Simulation summary

CaSn2Te3, (001)-oriented slab, thickness ≈ 13 Å, indexed as {110} in the underlying cubic cell by optB88-vdW → computed minimum direct band gap 0.370 eV
ScNi6P4 (space group No. 187), V_P⁰ (6-fold site), 33-atom supercell by DFT (PBEsol) → density of states within about 0.4 eV of the Fermi energy 0.537 states/eV per atom